Crystal  Space group  Case  Functional  Remark  Result
a-In–Ga–Zn–O with cation ratio In:Ga:Zn = 1:3:2  -  O atom (bonded to 2 Ga and 2 Zn; to 1 In, 2 Ga and 1 Zn without the defect; 3.08 Å from the defect) at interstitial H (charge -1; as H on metal; nearest metals In at 1.8 Å, In at 2.3 Å, Ga at 2.4 Å, Ga at 2.7 Å and Ga at 3.1 Å)  DFT-r2SCAN  not checked against measurements; a learned potential made the glass; usually not the lowest form at this charge; includes a lasting rearrangement of the glass; without the cell's charged background, about 0.2 eV higher per unit of positive charge; with the core hole its sign may differ  initial-state O 1s binding-energy shift (relative to its element's mean in the defect-free film) -0.26 eV; initial-state O 1s binding-energy shift (relative to the same atom without the defect) -0.12 eV
baddeleyite-type HfO2  -  (W_{Hf}–La_{Hf}) defect complex, ground-state structure at each charge state q  DFT-HSE06  the supercell may bias an open shell's anisotropy; not checked against measurements  change in formation energy at a hydrostatic volume change of -1.5% (charge -1, Fermi level at the valence band top) 237 meV; change in formation energy at a hydrostatic volume change of +1.5% (charge -1, Fermi level at the valence band top) -226 meV; change in formation energy at -2% biaxial strain in the (001) plane (charge -1, Fermi level at the valence band top) 422 meV; change in formation energy at +2% biaxial strain in the (001) plane (charge -1, Fermi level at the valence band top) -445 meV; change in formation energy at -1% strain under uniaxial stress along [100] (charge -1, Fermi level at the valence band top) 110 meV; change in formation energy at +1% strain under uniaxial stress along [100] (charge -1, Fermi level at the valence band top) -115 meV
second intermediate in the aqueous cleavage of the Sn-O bond of Sn(CH3)(OH)2-OSn(OH)2CH3 (a cluster model of a tin-oxo resist) by two HF  -  3 further explicit waters, etchant at 1 mol/L, its parts already together, a path on which the metal first binds the new group; at this point: with the bond whole and a new group other than water on the metal  ωB97M-V/SMD//B3LYP-D4  -  Sn-O Wiberg bond order (bond to the leaving group) 0.42; intrinsic atomic orbital charge on the leaving O -0.83 e
Al4Sb3As  P-43m  Ca_{Al}, alloy with an ordered atomic arrangement  G0W0 from r2SCAN + r2SCAN+rVV10 relaxation energies  not converged with the cell's size; spin-orbit coupling matters here, and is left out; not checked against measurements  transition level above valence band (0/-1) 0.24 eV